Computed values

Within r2SCAN+rVV10, tetragonal SiS2 (I-42d) is found to have a bulk elastic modulus of 33 GPa.

The (11-1) surface of Ag2HgSnSe3S (Cm) was studied in r2SCAN+rVV10 (remark: perhaps lowered by a distortion), where its surface energy σ equals 0.40 J/m².

LiInO2 (Fd-3m) was studied in r²SCAN, where its ion-clamped dielectric constant (r²SCAN) equals 3.74.

Within r²SCAN, Ti3NbTc4 (I4/mmm) is found to have a modulus of rigidity of 91 GPa and a tensile modulus of 240 GPa.

Within r²SCAN, Ti3Re23Si3 (Cm) is found to have a volumetric mass density of 17.53 g/cc, a cohesive energy of the solid of 7.16 eV atom⁻¹ and a DOS at the Fermi level of 0.64 per eV per atom.

Cs2GeAs2 (Ibam) was studied in rev-vdW-DF2, where its atomic volume equals 36.6 Å^3/atom.

K10H(CH3)(CN2)4 (P-1) was studied in HSE06, where its computed energy gap equals 4.68 eV.

WMo2C2O2 (R-3m) was studied in r2SCAN+rVV10, harmonic, where its r2SCAN wavenumber of the lowest Γ-point optical phonon (negative when imaginary) equals 19 1/cm, its highest zone-centre mode frequency from r²SCAN, neglecting LO–TO splitting equals 749 1/cm, its minimum r2SCAN phonon frequency at cell-doubling zone-boundary points (negative if imaginary) equals 13 1/cm, its wavenumber of the largest imaginary mode at the r²SCAN level (written as negative, 0 if absent) equals 0 1/cm, its maximum phonon wavenumber at the r2SCAN level equals 749 1/cm and its first moment of the normalized r2SCAN phonon density of states equals 440 1/cm.

Sc4TiTaC5 (Cm) was studied in r²SCAN, where its modulus of rigidity equals 124 GPa and its tensile modulus equals 296 GPa.

Ni13Ir2O16 (R-3m) was studied in r2SCAN+U, where its largest site-resolved magnetic moment equals 1.70 μ_B, its magnetization equals 0.08 T and its E(lowest non-FM order) − E(FM) equals -88 meV per magnetic atom.

Within r2SCAN+rVV10, CaMgSi2N4 (Pc) is found to have a volumetric mass density of 3.19 g/cc, an E_compound − E_competing phases of 43 meV atom⁻¹ and a cohesive energy of the solid of 5.53 eV atom⁻¹.

Within r²SCAN, LuNiGe (Pnma) is found to have a modulus of rigidity of 69 GPa and a tensile modulus of 175 GPa.